Simulation summary

Sn5MnO12(010) surface in Pmmm, #47 by r²SCAN+rVV10 (remark: may be polar) → surface formation energy 1.60 J/m²
Ga2Ti5(11-2) surface in P21/m, #11 by GGA-PBEsol → surface formation energy 2.20 J/m²
Mo9VAs8(120) surface in P4/m, #83 by GGA-PBEsol → surface formation energy 1.59 J/m²
Bi4GaTa13Cs(001) surface in P4mm, #99 by r²SCAN → surface formation energy 0.22 J/m²
Li3Ti3V5Co8Si8 in Pmm2, (142) surface, no spin by r²SCAN (remark: may be polar) → surface formation energy 2.56 J/m²
HfAcPS2(100) surface in Pnma, #62 by r²SCAN+rVV10 → surface formation energy 0.81 J/m²
WHf7C8(100) surface in Fm-3m, #225 by r²SCAN → surface formation energy 1.73 J/m²
RhYGeO5(110) surface in Pbam, #55 by r²SCAN (remark: may be polar) → surface formation energy 1.66 J/m²